Calculated properties

C2Ti3Zr (P-3m1, no. 164), N substituting for C (N_C) (next to 6 Ti), substituted fraction x = 1/12; DFT (LDA); D(E) averaged from about 0.4 eV below to about 0.4 eV above E_F 0.881 states/eV per atom
Lu2FeS4 (Fd-3m); hybrid DFT (HSE06) (remark: doubtful: this method may have relaxed the cell to another structure than the given one); D(E) averaged from about 0.4 eV below to about 0.4 eV above E_F 0.000 states/eV per atom
Al3Ga5Sb8 (Cm, no. 8), Si substituting for Ga (Si_Ga) (site 2 of 3), 10% Si doping; DFT (r2SCAN); cell parameter a 15.03 angstrom; lattice parameter b 8.759 angstrom; unit cell dimension c 7.516 angstrom; doped-site bond distance d_avg, averaged over the 4 nearest neighbours 2.646 angstrom; volume change per atom 0.435 %
Cs2MnP2Se6 (P2_1/c, no. 14), As substituting for Se (As_Se) (site 2 of 3), 8.33% As doping; DFT (r2SCAN); cell parameter a 6.510 angstrom; lattice parameter b 13.22 angstrom; unit cell dimension c 9.963 angstrom; mean distance between the dopant and the closest atom 2.192 angstrom; volume change per atom 0.181 %
Nb4RhTa3, (110) slab, roughly 9 angstroms thick; hybrid DFT (HSE06); work function 4.64 eV
O3SiSr (Pm-3m, no. 221), Mn substituting for Si (Mn_Si), substituted fraction x = 1/8; DFT (PBEsol); cell spin magnetic moment 3 μB; maximum spin magnetic moment on a single atom 2.374 μB
IrRh4(110) (I4/m, no. 87), 12.7 Å thick film; hybrid DFT (HSE06); D(E) averaged from about 0.2 eV below to about 0.2 eV above E_F 1.004 states/eV per atom
GeHfNi(010) (Pnma, no. 62), 5.7 Å thick film; DFT (PBEsol); surface energy σ 2.40 J m⁻²
Y10In3Sn3 (P-62m), Pb substituting for Sn, 1 in 6; DFT (PBEsol); D(E) averaged from about 0.4 eV below to about 0.4 eV above E_F 0.939 states/eV per atom
Ag2InO4Sc (P-3m1, no. 164); hybrid DFT (HSE06); formation energy per atom -1.74 eV atom⁻¹
NbSi8W3 (P4/mmm, no. 123); hybrid DFT (HSE06); D(E) averaged from about 0.4 eV below to about 0.4 eV above E_F 0.157 states/eV per atom
Au6AgBi5In4 (Fmmm); DFT (r2SCAN); D(E) averaged from about 0.4 eV below to about 0.4 eV above E_F 0.358 states/eV per atom
PdSbTi6 (Pm-3, no. 200); r2SCAN+SOC; D(E) averaged from about 0.4 eV below to about 0.4 eV above E_F 1.064 states/eV per atom
FeO4S(100) (Pmn2_1, no. 31), 5.9 Å thick film; hybrid DFT (HSE06) (remark: not the ground state); net magnetic moment μ 0.67 μB per atom
Ge2NbTiY2 (P-4m2, no. 115), neutral Nb on the Y site (Nb_Y), 24-atom simulation cell; DFT (r2SCAN); mean outward NN displacement Δr around the defect -0.038 angstrom; largest atomic shift in the host crystal 0.092 angstrom
GeO8TiZr2 (P2, no. 3), Al substituting for Ge (Al_Ge), substituted fraction x = 1/4; DD-r2SCANH; theoretical widest band gap in the vicinity of the Fermi level 2.675 eV; theoretical HOMO-LUMO gap 2.501 eV; cell spin magnetic moment 1 μB; maximum spin magnetic moment on a single atom 0.454 μB
rock-salt ScSe(110) (Fm-3m, no. 225), 15.3 Å thick film; hybrid DFT (HSE06); work function 3.06 eV
anti-CdI2-type Ti2O (P-3m1), N substituting for O, 25% N; DFT (PBEsol) (remark: doubtful: the average over energy may be far from the value at the Fermi level itself, and can even change the other way); D(E) averaged from about 0.4 eV below to about 0.4 eV above E_F 0.538 states/eV per atom
Ga2MnO8Sb (Cmmm, no. 65); DFT (r2SCAN); spin polarization near E_F 73.94 %; maximum spin magnetic moment on a single atom 2.432 μB
CoGe2Ti2(100) (P4/mbm, no. 127), 9.1 Å thick film; hybrid DFT (HSE06); D(E) averaged from about 0.2 eV below to about 0.2 eV above E_F 0.342 states/eV per atom
Ga2HfZr2(100) (P4/mbm, no. 127), 7.2 Å thick film; DFT (PBEsol); D(E) averaged from about 0.2 eV below to about 0.2 eV above E_F 1.398 states/eV per atom
FeLa2RuSi4 (Amm2, no. 38), neutral Fe on the Si site (Fe_Si) (site 2 of 4), 32-atom simulation cell, with respect to the elemental phases; DFT (PBEsol); formation energy 2.54 eV
N6STe2Zr6 (P-31m, no. 162); hybrid DFT (HSE06); mean atomic volume 15.9 Å³/atom
NaH2I (P21/m), sheet, 2 layers; rev-vdW-DF2; IP 5.99 eV